Calculated properties

According to DFT (PBEsol), InSiGe2C3N (space group Pm) has an isotropic aggregate V$_P$ of 7.730 km/s, a S-wave velocity of the polycrystalline material of 4.631 km/s and an elastic-constant Debye temperature T$_D$ of 662.2 K. According to MACE-MPA-0 (machine-learned potential), Fe1 Mn1 Pt1 Ti1 (space group F$\bar{4}$3m, no. 216) has an isotropic aggregate V$_P$ of 4.784 km/s, a S-wave velocity of the polycrystalline material of 2.143 km/s and an elastic-constant Debye temperature T$_D$ of 297.1 K. At the MACE-MPA-0 (machine-learned potential) level, HfAgZn2 (space group Fm-3m) (on the lattice of LaAgZn2) shows an isotropic aggregate V$_P$ of 1.680 km/s, a S-wave velocity of the polycrystalline material of 0.758 km/s and an elastic-constant Debye temperature T$_D$ of 91.44 K. At the DFT (PBEsol) level, Al3 Nb1 Ru4 (space group I4/mmm, no. 139) shows an isotropic aggregate V$_P$ of 6.628 km/s, a S-wave velocity of the polycrystalline material of 3.600 km/s and an elastic-constant Debye temperature T$_D$ of 498.9 K. At the DFT (PBEsol) level, Ru7Al (space group Fm-3m) shows an isotropic aggregate V$_P$ of 6.688 km/s, a S-wave velocity of the polycrystalline material of 3.691 km/s and an elastic-constant Debye temperature T$_D$ of 515.1 K. According to DFT (PBEsol), Cu2 Ga1 Te4 Zn1 (space group Aem2, no. 39) has an isotropic aggregate V$_P$ of 3.683 km/s, a S-wave velocity of the polycrystalline material of 1.793 km/s and an elastic-constant Debye temperature T$_D$ of 201.5 K. According to PET-OMAD-S+D3(BJ) (machine-learned potential), As4 Ir1 Rh3 Zr4 (space group P$\bar{4}$3m, no. 215) has an isotropic aggregate V$_P$ of 5.547 km/s, a S-wave velocity of the polycrystalline material of 2.692 km/s and an elastic-constant Debye temperature T$_D$ of 344.1 K. At the PET-OMat-S (machine-learned potential) level, Nb1 Ni7 (space group Fm$\bar{3}$m, no. 225) shows an isotropic aggregate V$_P$ of 5.787 km/s, a S-wave velocity of the polycrystalline material of 2.975 km/s and an elastic-constant Debye temperature T$_D$ of 438.0 K. At the MACE-MPA-0 (machine-learned potential) level, C1 Ga2 Ti6 (space group Fm$\bar{3}$m, no. 225) shows an isotropic aggregate V$_P$ of 6.275 km/s, a S-wave velocity of the polycrystalline material of 3.184 km/s and an elastic-constant Debye temperature T$_D$ of 430.7 K. According to PET-OMAD-S (machine-learned potential), TaGe (space group Fm-3m) has an isotropic aggregate V$_P$ of 4.192 km/s, a S-wave velocity of the polycrystalline material of 2.025 km/s and an elastic-constant Debye temperature T$_D$ of 260.8 K. According to PET-OMat-S (machine-learned potential), Hf3AuN (space group Pm-3m) has an isotropic aggregate V$_P$ of 4.319 km/s, a S-wave velocity of the polycrystalline material of 2.270 km/s and an elastic-constant Debye temperature T$_D$ of 293.7 K. At the PET-OMat-S (machine-learned potential) level, Au1 Ge1 Sb1 (space group F$\bar{4}$3m, no. 216) shows an isotropic aggregate V$_P$ of 3.201 km/s, a S-wave velocity of the polycrystalline material of 0.842 km/s and an elastic-constant Debye temperature T$_D$ of 99.05 K. According to DFT (PBEsol), Fe1 Mn1 Sn1 (space group Pnma, no. 62) has an isotropic aggregate V$_P$ of 4.780 km/s, a S-wave velocity of the polycrystalline material of 2.376 km/s and an elastic-constant Debye temperature T$_D$ of 325.6 K. At the r2SCAN meta-GGA level, Cu1 Ti1 V1 (space group Cmmm, no. 65) (with the lattice vectors of HfTiCu) (remark: doubtful) shows an isotropic aggregate V$_P$ of 3.999 km/s, a S-wave velocity of the polycrystalline material of 2.222 km/s and an elastic-constant Debye temperature T$_D$ of 286.9 K. According to DFT (PBEsol), Co1 Hg1 Ni2 (space group P4/mmm, no. 123) has an isotropic aggregate V$_P$ of 4.467 km/s, a S-wave velocity of the polycrystalline material of 2.082 km/s and an elastic-constant Debye temperature T$_D$ of 298.5 K. According to DFT-LDA, BaSrHgSn (space group F-43m) has an isotropic aggregate V$_P$ of 3.066 km/s, a S-wave velocity of the polycrystalline material of 1.776 km/s and an elastic-constant Debye temperature T$_D$ of 184.6 K. At the PET-OMat-S (machine-learned potential) level, NbAu7 (space group Fm-3m) shows an isotropic aggregate V$_P$ of 3.120 km/s, a S-wave velocity of the polycrystalline material of 0.976 km/s and an elastic-constant Debye temperature T$_D$ of 126.3 K. According to DFT (PBEsol), Al1 As2 Ga2 P1 (space group Imm2, no. 44) has an isotropic aggregate V$_P$ of 5.536 km/s, a S-wave velocity of the polycrystalline material of 3.181 km/s and an elastic-constant Debye temperature T$_D$ of 376.0 K. At the SevenNet-0 (machine-learned potential) level, Ag1 Cs2 F6 Na1 (space group Fm$\bar{3}$m, no. 225) shows an isotropic aggregate V$_P$ of 3.237 km/s, a S-wave velocity of the polycrystalline material of 1.794 km/s and an elastic-constant Debye temperature T$_D$ of 224.8 K. According to PET-OMat-S (machine-learned potential), Al1 Cu2 Nb1 (space group Fm$\bar{3}$m, no. 225) has an isotropic aggregate V$_P$ of 5.185 km/s, a S-wave velocity of the polycrystalline material of 2.188 km/s and an elastic-constant Debye temperature T$_D$ of 303.8 K. According to SevenNet-l3i5 (machine-learned potential), Ta2CrMn (space group Fm-3m) has an isotropic aggregate V$_P$ of 4.754 km/s, a S-wave velocity of the polycrystalline material of 1.525 km/s and an elastic-constant Debye temperature T$_D$ of 211.1 K. At the HSE06 hybrid DFT level, Al1 Co1 Ru1 W1 (space group Pmmm, no. 47) shows an isotropic aggregate V$_P$ of 6.060 km/s, a S-wave velocity of the polycrystalline material of 3.414 km/s and an elastic-constant Debye temperature T$_D$ of 473.6 K. According to r2SCAN meta-GGA, Co1 Fe1 Ge1 V1 (space group P4mm, no. 99) has an isotropic aggregate V$_P$ of 5.583 km/s, a S-wave velocity of the polycrystalline material of 3.065 km/s and an elastic-constant Debye temperature T$_D$ of 444.1 K. At the DFT (PBEsol) level, Fe2 Mg1 Nb1 (space group Fm$\bar{3}$m, no. 225) (remark: doubtful: the cell is unstable against strain in DFT) shows an isotropic aggregate V$_P$ of 6.369 km/s, a S-wave velocity of the polycrystalline material of 3.489 km/s and an elastic-constant Debye temperature T$_D$ of 489.9 K. At the r2SCAN meta-GGA level, L10 FeAu shows an isotropic aggregate V$_P$ of 4.008 km/s, a S-wave velocity of the polycrystalline material of 1.863 km/s and an elastic-constant Debye temperature T$_D$ of 252.9 K. Measurements on MnSe (cubic, Fm-3m) find a Debye temperature of 360 K. At the DFT (PBEsol) level, MnSe (manganese monoselenide) (space group P6$_3$/mmc, no. 194) (remark: not the ground state) shows an isotropic aggregate V$_P$ of 3.662 km/s, a S-wave velocity of the polycrystalline material of 2.223 km/s and an elastic-constant Debye temperature T$_D$ of 282.7 K. According to PET-MAD-S 1.6 (machine-learned potential), Cu2 Sc1 Zn1 (space group Fm$\bar{3}$m, no. 225) has an isotropic aggregate V$_P$ of 4.503 km/s, a S-wave velocity of the polycrystalline material of 2.151 km/s and an elastic-constant Debye temperature T$_D$ of 296.6 K. According to BLYP, In1 Ir7 (space group Fm$\bar{3}$m, no. 225) has an isotropic aggregate V$_P$ of 4.727 km/s, a S-wave velocity of the polycrystalline material of 2.581 km/s and an elastic-constant Debye temperature T$_D$ of 341.0 K. At the DFT (PBEsol) level, YSe (yttrium monoselenide) (space group F$\bar{4}$3m, no. 216) shows an isotropic aggregate V$_P$ of 3.818 km/s, a S-wave velocity of the polycrystalline material of 1.221 km/s and an elastic-constant Debye temperature T$_D$ of 131.3 K. According to DFT (PBEsol), ordered Mn$_2$Pd$_4$Mg$_{0.5}$Zn$_{0.5}$Bi (space group C2/m, no. 12) has an isotropic aggregate V$_P$ of 3.962 km/s, a S-wave velocity of the polycrystalline material of 1.583 km/s and an elastic-constant Debye temperature T$_D$ of 212.6 K. According to r2SCAN meta-GGA, Co2 Fe2 Ga1 (space group R$\bar{3}$m, no. 166) has an isotropic aggregate V$_P$ of 5.936 km/s, a S-wave velocity of the polycrystalline material of 3.338 km/s and an elastic-constant Debye temperature T$_D$ of 487.1 K. According to EAM (force field), B2 NiAl (space group Pm-3m) has an isotropic aggregate V$_P$ of 4.971 km/s, a S-wave velocity of the polycrystalline material of 2.133 km/s and an elastic-constant Debye temperature T$_D$ of 302.7 K.